Calculated properties

Ba2FeS4 (P-1) by r2SCAN+rVV10 → net magnetic moment 0.00 μB/atom
Ti4Ni15Sb (titanium nickel antimonide) (P4/m) by r²SCAN → net magnetic moment 0.00 μB/atom
LiAl2SbTe2 (I-4m2) by r2SCAN+rVV10 → net magnetic moment 0.00 μB/atom
Zr2Cu2Zn15 (R-3m) by r²SCAN → net magnetic moment 0.00 μB/atom
Ti5Sb6 (P-31c) by r²SCAN → net magnetic moment 0.00 μB/atom
InAlAs2 (R3m) by r²SCAN → net magnetic moment 0.00 μB/atom
TiTaB2 (Cmcm) by r²SCAN → net magnetic moment 0.00 μB/atom
AgHfF7 (silver hafnium fluoride) (P21) by HSE06 → net magnetic moment 0.00 μB/atom
Hf6Zr2N (hafnium zirconium nitride) (Fm-3m) by r²SCAN → net magnetic moment 0.00 μB/atom
Hf3Hg2B5 (hafnium mercury boride) (P-3m1) by r²SCAN → net magnetic moment 0.00 μB/atom
K6CaHg4Se4 (P-43m) by r2SCAN+rVV10 → net magnetic moment 0.00 μB/atom
Na2SbAsTe4 (P2/m) by r2SCAN+rVV10 → net magnetic moment 0.00 μB/atom
K2ZrO3 (Pnma) by r²SCAN → net magnetic moment 0.00 μB/atom
HfMo2In2C2 (hafnium molybdenum indium carbide) (P63/mmc) by r²SCAN (remark: the magnetic order is undecided) → net magnetic moment 0.03 μB/atom
Li7BiSe2 (Ibam) by r2SCANh → net magnetic moment 0.00 μB/atom
PdHfF8 (palladium hafnium fluoride) (C2/c) by r2SCAN+rVV10 → net magnetic moment 0.00 μB/atom
La6NpTa17O54 (P-1) by r²SCAN → net magnetic moment 0.00 μB/atom
Zn3Re4Si5O6N10 (R3m) by PBEsol → net magnetic moment 0.00 μB/atom
ordered Sn0.75Ge1.25O3 (R-3) by r²SCAN → net magnetic moment 0.00 μB/atom
Mg8PtCd7Si16P32 (P-4) by r2SCANh → net magnetic moment 0.00 μB/atom
K3MoO5 (P4/nmm) by HSE06 → net magnetic moment 0.00 μB/atom
CoSc10AlTa2Nb10O48 (P1) by r²SCAN → net magnetic moment 0.00 μB/atom
scandium vanadate (P2/c) by r²SCAN → net magnetic moment 0.00 μB/atom
YZrGa4 intermetallic (I-4m2) by r²SCAN → net magnetic moment 0.00 μB/atom
Li2Ni2B (lithium nickel boride) (P4/mbm) by r²SCAN → net magnetic moment 0.00 μB/atom
Be4PTe2I (I-42m) by r2SCAN+rVV10 → net magnetic moment 0.00 μB/atom
Mg16Zn16Te31S (Cmm2) by HSEsol → net magnetic moment 0.00 μB/atom
Ti3W4C7 (titanium tungsten carbide) (P3m1) by r²SCAN → net magnetic moment 0.00 μB/atom
NaLa2Th3 intermetallic (P-3m1) by r²SCAN → net magnetic moment 0.00 μB/atom
CaScMg7Sn intermetallic (Amm2) by r²SCAN (remark: the magnetic order is undecided) → net magnetic moment 0.00 μB/atom
yttrium metaborate (P21/c) by r2SCAN+rVV10 → net magnetic moment 0.00 μB/atom
ordered CdSn0.5Ge0.5N2 (I-4) by r²SCAN → net magnetic moment 0.00 μB/atom